r²SCAN run on Sc2Fe3Co (110) in P4332 finished: surface energy = 2.3 J/m²